DFT results

Within hybrid DFT (HSE06), the nitrogen-scandium pair (N_i–Sc_Ga) in GaN (charge +2, spin 1/2, about Cs symmetry, nucleus: Ga with 4 N at 1.91 to 2.01 Å, 4.54 Å from the atom with the most spin, mean of 2 alike) (remark: the isotropic part lacks core polarization) is found to have a smallest-magnitude principal value of the ⁶⁹Ga hyperfine tensor of 5.76 MHz, a gallium-69 hyperfine parameter along the principal axis of second-strongest coupling of 5.95 MHz and a largest-magnitude principal value of the ⁶⁹Ga hyperfine tensor of 9.31 MHz.